DFT results

SevenNet-0 (machine-learned potential) gives substitutional selenium on the nitrogen site in Ti3CN2 (P-3m1, No. 164) (1 out of 8) a substitution energy of 3.98 eV.